## orthorhombic Mn11Pb8 (space group Pnma), (100)-oriented surface
r²SCAN results
remark: on the Mn side of (100), next to Mn, at a higher saddle than the lowest, with the bond at 1.11 Å
transition-state (TS) energy for H2 splitting at the r2SCAN level: 0.17 eV